First-principles data

Calculations on the gas-phase reaction GeCl3(OiPr) → GeHCl3 + Me2CO with ωB97M-V//PBE0-D3(BJ) (remark: not checked against measurements) yield a ΔH‡_298K for a single step of 248.2 kJ/mol, a one-step activation free energy at 298 K and 1 bar of 251 kJ/mol, a one-step activation free energy at 500 K and 1 bar of 253 kJ/mol and a one-step activation free energy at 700 K and 1 bar of 254 kJ/mol.

Calculations on the gas-phase reaction Al(CH2CHCH2)(N(CH3)2)2 → Al(N(CH3)2) + CH3N(CH3)CH2CHCH2 with r2SCAN+rVV10//PBE0-D3(BJ) (remark: the same calculation in ωB97M-V missed its lab check on main-group barriers; the saddle lies below the separated products) yield an activation enthalpy ΔH‡ at 298 K, one step of 154.7 kJ/mol.

Calculations on the gas-phase reaction Si(CH3)3(N(CH3)2) + Si(OH)3(Si(OH)3) → Si(CH3)3(Si(OH)3) + Si(OH)3(N(CH3)2) (second reactant: a molecular model of an oxygen vacancy, which is an Si-Si bond; surface modeled: silica) with PW6B95-D3(BJ)//ωB97X-D3(BJ) (remark: not checked against measurements; part of the path wasn't followed, so the barrier may be higher) yield a H(TS) − H(separated reactants) at 298 K on the singlet (S = 0) surface of 98.5 kJ/mol.

Calculations on the gas-phase reaction Hf(NEtMe)4 → HfH(NEtMe)3 + MeN=CHMe with PBE0-D3(BJ) (remark: not checked against measurements; the saddle lies below the separated products) yield a ΔH‡_298K for a single step of 168.2 kJ/mol and an entropy of activation at 298 K and 1 bar (one step) of -12 J/(mol K).

With r2SCAN-D4//ωB97X-D3(BJ), we obtain for the gas-phase oxidative addition Ir(acac)(CO)2 + H2 → IrH2(acac)(CO)2 (acac: acetylacetonate) (remark: the same calculation in ωB97M-V missed its lab check on activation energies) a H(TS) − H(separated reactants) at 298 K on the singlet (S = 0) surface of 97.1 kJ/mol.

Calculations on the addition reaction MoO2Cl2 + SiH4 → MoH(O)(SiH3O)Cl2 in the gas phase with PBE0-D3(BJ)//ωB97X-D3(BJ) (remark: not checked against measurements) yield a H(TS) − H(separated reactants) at 298 K on the singlet (S = 0) surface of 75.3 kJ/mol.

With PW6B95-D3(BJ)//ωB97X-D3(BJ), we obtain for gas-phase protolytic ligand exchange between Al(CH3)3 and CH3CH(CH3)OH forming Al(CH3CH(CH3)O)(CH3)2 and CH4 (remark: the same calculation in ωB97M-V missed its lab check on activation energies) a H(TS) − H(separated reactants) at 298 K on the singlet (S = 0) surface of -23.6 kJ/mol.

With PW6B95-D3(BJ)//ωB97X-D3(BJ), we obtain for the gas-phase insertion SiH2Cl2 + SiF2 → SiH2ClSiClF2 (remark: the same calculation in ωB97M-V missed its lab check on activation energies) a H(TS) − H(separated reactants) at 298 K on the singlet (S = 0) surface of 46.0 kJ/mol.

Calculations on the gas-phase reaction SeH(hmds) → Se + SiMe3(NHSiMe3) (hmds: bis(trimethylsilyl)amido) with ωB97M(2)//PBE0-D3(BJ) (remark: not checked against measurements; the products need a change of spin) yield a ΔH‡_298K for a single step of 139.8 kJ/mol.

With ωB97M(2)//PBE0-D3(BJ), we obtain for the gas-phase reaction MoCl5 + H2O → MoCl4(OH) + HCl (remark: not checked against measurements; the barrier from the reactants' complex may be much higher) a single-step enthalpy of the transition state relative to separated reactants at 298 K of 16.3 kJ/mol.

Calculations on the gas-phase reaction B(tBu)Cl2 → BHCl2 + Me2C=CH2 with PBE0-D3(BJ) (remark: the same calculation in ωB97M-V missed its lab check) yield a ΔH‡_298K for a single step of 158.5 kJ/mol and an entropy of activation at 298 K and 1 bar (one step) of -18 J/(mol K).

Calculations on the gas-phase oxidative-addition pathway from Rh(CH2CHCH2)(CO) + NH3 to RhH(CH2CHCH2)(NH2)(CO) with PW6B95-D3(BJ)//ωB97X-D3(BJ) (remark: the same calculation in ωB97M-V missed its lab check on activation energies) yield a H(TS) − H(separated reactants) at 298 K on the singlet (S = 0) surface of 36.3 kJ/mol.

With ωB97M-V//ωB97X-D3(BJ), we obtain for the protonolysis reaction Al(CH3)2Cl(g) + HCOOH(g) → Al(HCOO)(CH3)2(g) + HCl(g) (remark: this method missed its lab check on activation energies) a H(TS) − H(separated reactants) at 298 K on the singlet (S = 0) surface of -21.8 kJ/mol.

Calculations on the gas-phase reaction AgCp + H2O → Ag(OH) + CpH with ωB97M-V//PBE0-D3(BJ) (remark: not checked against measurements; the saddle lies below the separated products; the barrier from the reactants' complex may be much higher) yield a single-step enthalpy of the transition state relative to separated reactants at 298 K of 11.5 kJ/mol, a one-step Gibbs free energy barrier at 298 K and 1 bar relative to the separated reactants of 58 kJ/mol, a one-step Gibbs free energy barrier at 500 K and 1 bar relative to the separated reactants of 89 kJ/mol and a one-step Gibbs free energy barrier at 700 K and 1 bar relative to the separated reactants of 120 kJ/mol.

With ωB97M-V//ωB97X-D3(BJ), we obtain for the gas-phase reaction MoCp2 + SiH3OH → MoH(OSiH3)Cp2 (second reactant: a molecular model of a lone silanol, in its smallest model; surface modeled: silica) (remark: not checked against measurements) a H(TS) − H(separated reactants) at 298 K on the singlet (S = 0) surface of 38.8 kJ/mol.

With PW6B95-D3(BJ)//ωB97X-D3(BJ), we obtain for the gas-phase reaction HfCp2Cl2 + Si(O)(OSiH3)2 → Hf(OSi(OSiH3)2(cyclo[CHCHCHCHCH]))CpCl2 (second reactant: a molecular model of a silanone, which is an Si=O; surface modeled: silica) (remark: not checked against measurements) a H(TS) − H(separated reactants) at 298 K on the singlet (S = 0) surface of 48.9 kJ/mol.